Task: estimate the PET-OMat-S (machine-learned potential) result for Al2Li2SiGe3O12 (No. 1) (ε_[100] = +0.8%, uniaxial).
Answer: energy relative to the unstrained cell 0.368 meV/atom and uniaxial stress, positive in tension 1.304 GPa

Task: estimate the r2SCAN+rVV10 result for PtMg (No. 166).
Answer: density of states within about 0.2 eV of the Fermi level 0.414 states/eV per atom and mean Fermi velocity 8.577 10⁵ m/s